Simulation summary

Crystal	Symmetry	Theory	Result
Ag₂PdO₂	C2/m, monoclinic	r²SCAN	average Bader charge of Ag 0.51 e; average Bader charge of Pd 0.88 e; average Bader charge of O -0.95 e
Ni₂VO₃(PO₄)	Cm, monoclinic	r2SCAN+U	m_h* at 4° from [101̄] 1.6 mₑ; hole mass along the b-axis 3.9 mₑ; m_h* at 20° from [101] 6.6 mₑ
Tl3Ba2PaO6	C2/m	r2SCAN shifted to the HSE06 gap	n(0) 2.28; ε_inf 5.18; refractive index n (λ = 589 nm) 2.41; static electronic birefringence 0.023; birefringence value (Δn) at λ = 589 nm 0.034; Abbe number 11
GdAuSn	P6₃mc, hexagonal	r²SCAN	DOS at E_F with SOC 0.11 per eV per atom
LaPd2Ge3	I4/mmm	r²SCAN	d_NN(Ge–Ge) 2.46 Å; distance between the nearest palladium and germanium atoms 2.50 Å; distance between the nearest lanthanum and germanium atoms 3.28 Å
InCrSbF₆	P1, triclinic	HSE06	maximum magnitude of the atomic-sphere moment μ(Cr) 3.02 μ_B
Sm₃NiAlS₇	P6₃, hexagonal	r2SCAN shifted to the HSE06 gap	RI at 589 nm (polarization ⊥ c) 2.56; n_c(589 nm) 2.61
C₁₀H₈Hg₂N₆S₄	C2/c, monoclinic	r2SCAN+rVV10	m_h* (DOS) 5.2 mₑ; effective density of states in the valence band at room temperature 3e+20 cm^-3; energy offset between the first and second valence bands 0.00 eV